Calculated properties

Within HSE12+SOC, Pt2SSe5Ta in P3m1, trigonal (-0.8% isotropic strain within the (0001) plane) is found to have a calculated VBM–CBM gap of 0.00 eV.

VAgAl2 in P4/mmm was studied in PBEsol+DMFT, where its calculated VBM–CBM gap equals 0.00 eV.